DFT results

formula	symmetry	case	theory	volume [Å^3/atom]
Mg6ZnO7	R-3m, no. 166	-1% axial strain in the [11-20] direction	r²SCAN	9.3